HSE06 hybrid DFT gives polar Pca2₁ Hf₀.₅Zr₀.₅O₂ with cation-site fractions of 6.25% Ge and 6.25% Ce (no applied stress, random alloy modelled by one Hf₁₄Zr₁₄Ge₂Ce₂O₆₄ SQS, single-domain, axis convention: 1 the longest axis, 3 parallel to P on the fluorite-referenced branch) (remark: not checked against measurements) an elastic stiffness C11 of 253 GPa, an elastic stiffness C22 of 379 GPa, an elastic stiffness C33 of 385 GPa, an elastic stiffness C23 of 135 GPa, an elastic stiffness C13 of 80 GPa and an elastic stiffness C12 of 101 GPa.